crystal; system; method; remark; net growth per cycle of iridium at a deposition temperature of 100 °C [atoms/nm²]; net growth per cycle of iridium at a deposition temperature of 200 °C [atoms/nm²]
thermal ALD of Ir on Ir(211) from Ir(CH2CHCH2)(CO)3, then N2H4; doses: 10 Pa for 2 s then 100 Pa for 10 s, with 5 s purges; a mean-field microkinetic model on optB88-vdW//rev-vdW-DF2 (worse than guessing on published processes); "this model missed its lab check; every site acts as a step edge in the model; the precursor already loosens a ligand as it lands; the model has no sink for the precursor's carbon, so any that stays limits growth; self-limited growth, with solid C favoured; growth that counts as self-limited may still rise with the dose"; 0.88; 5.2